DFT results

Q: What does HSE give for ReWSSe3 [Pmn21] (remark: doubtful: it includes the strain energy of another functional's geometry)?
A: The formation energy per atom is -0.45 eV/atom.